Simulation summary

[r²SCAN+rVV10] one Bi atom on free-standing graphene with a divacancy whose 4 rim atoms are replaced by O, where it lands (remark: this method missed its lab check): out-of-plane distance from the center plane of the sheet = 3.24 Å
[r²SCAN+rVV10] single Bi atom on a freestanding h-BN sheet, one layer thick, with one B atom removed, in its adsorbed configuration (remark: this method missed its lab check): out-of-plane distance from the center plane of the sheet = 1.58 Å